| formula | space group | theory | result |
|---|---|---|---|
| ordered InP₀.₆Sb₀.₄ | I-4m2, No. 119 | PET-OMAD-S (machine-learned potential) | single-crystal elastic constant C44 30.26 GPa; Poisson's ratio (Voigt–Reuss–Hill average) 0.314; estimated Vickers hardness (empirical correlation) 3.430 GPa; polycrystalline longitudinal sound velocity 3.998 km s⁻¹; shear sound speed (polycrystalline) 2.080 km s⁻¹; Debye temperature from elastic constants 226.1 K |
| Ni₅FeCoMn | P4/mmm, No. 123 | MEAM (force field) | single-crystal elastic constant C44 95.08 GPa; maximum phonon frequency at Γ (simulation cell) 302.9 1/cm |
| VAlC₂ | P6₃mc, No. 186 | MACE-MPA-0 (machine-learned potential) | single-crystal elastic constant C44 69.59 GPa |
| Sn₂CGe | R3m, No. 160 | PET-OMat-S (machine-learned potential) | single-crystal elastic constant C44 30.76 GPa |
| ordered CdS₀.₈Te₀.₂ | R3m, No. 160 | GGA-PBEsol | single-crystal elastic constant C44 13.23 GPa |
| MgNa₄Te₂Br₂ | I4/mmm, No. 139 | PET-MAD-S 1.6 (machine-learned potential) | single-crystal elastic constant C44 14.90 GPa; maximum phonon frequency at Γ (simulation cell) 282.4 1/cm |
| Fe2InSb | P-6m2 | MACE-MPA-0 (machine-learned potential) | single-crystal elastic constant C44 38.12 GPa |
| SrCaF4 | P4/mmm | SevenNet-0 (machine-learned potential) | single-crystal elastic constant C44 25.58 GPa |